DFT results

| Crystal | Symmetry | Case | Theory | Remark | Result |
|---|---|---|---|---|---|
| hexagonal Ag2CuSn | P-6m2 | - | LDA | doubtful | electronic density of states near the Fermi level (within about 0.2 eV) 0.309 states/eV per atom |
| trigonal C3Ge2Si5 | P3m1 | - | SCAN | - | electronic density of states near the Fermi level (within about 0.2 eV) 0.203 states/eV per atom |
| W6RhPt | P4/mmm | - | PBEsol+SOC | - | electronic density of states near the Fermi level (within about 0.2 eV) 0.891 states/eV per atom |
| hexagonal SbZn | P6/mmm | - | PBEsol | doubtful | electronic density of states near the Fermi level (within about 0.2 eV) 0.569 states/eV per atom; mean carrier speed at the Fermi energy 10.96 10⁵ m/s |
| Fe3CoB2 | Fmm2 | - | r²SCAN | - | electronic density of states near the Fermi level (within about 0.2 eV) 0.569 states/eV per atom; spin polarization P close to the Fermi level -43.71 %; max. atomic spin moment ms 2.337 Bohr magnetons |
| tetragonal Ag2Al2Cu | I4/mmm | - | r²SCAN | - | electronic density of states near the Fermi level (within about 0.2 eV) 0.182 states/eV per atom |
| hexagonal MoN5W4 | P-6m2 | - | LDA | - | electronic density of states near the Fermi level (within about 0.2 eV) 0.540 states/eV per atom |
| W3GeSi5 | Imm2 | -1.6% biaxial strain in the (001) plane | PBE | - | electronic density of states near the Fermi level (within about 0.2 eV) 0.124 states/eV per atom; E_strain 11.50 meV atom⁻¹; half-trace of the in-plane stress tensor (compression negative) -8.247 GPa |
| triclinic AlCu | P-1 | - | LDA | - | electronic density of states near the Fermi level (within about 0.2 eV) 0.214 states/eV per atom |
| Rb2PbCuBr6 | Fm-3m | on the lattice of Cs2PbCuBr6 | r²SCAN | doubtful | electronic density of states near the Fermi level (within about 0.2 eV) 0.224 states/eV per atom |
| trigonal BInP2 | P-3m1 | - | LDA | - | electronic density of states near the Fermi level (within about 0.2 eV) 0.233 states/eV per atom |
| WC-type NW | - | - | revPBE | - | electronic density of states near the Fermi level (within about 0.2 eV) 0.528 states/eV per atom; mean carrier speed at the Fermi energy 6.882 10⁵ m/s |
| orthorhombic CHf4N3 | Cmmm | - | r²SCAN | - | electronic density of states near the Fermi level (within about 0.2 eV) 0.262 states/eV per atom |
| AlNi | R-3m | +4.5% biaxial strain in the (0001) plane, other dimensions held | PBEsol | - | electronic density of states near the Fermi level (within about 0.2 eV) 0.403 states/eV per atom; mean carrier speed at the Fermi energy 6.434 10⁵ m/s; E_strain 45.57 meV atom⁻¹; half-trace of the in-plane stress tensor (compression negative) 12.12 GPa |
| cubic LaTiO3 | Pm-3m | - | AM05 | - | electronic density of states near the Fermi level (within about 0.2 eV) 0.410 states/eV per atom |
| TiMoAl6 | Cmmm | - | WC | - | electronic density of states near the Fermi level (within about 0.2 eV) 0.255 states/eV per atom |